Computed values

Task: estimate the ωB97M-V/SMD//B3LYP-D4 with no outer waters result for aqueous [Te(HO2)(OH)3] (seesaw, singlet, ligand bound by 1 O, protonated at O; ligand, in any protonation state: peroxide).
Answer: intrinsic atomic orbital (IAO) charge of the Te atom 2.10 e, total IAO charge on coordinated HO$_{2}$ -0.63 e, IAO group charge averaged over the hydroxide ligands -0.49 e and most positive IAO partial charge among the hydrogen atoms 0.419 e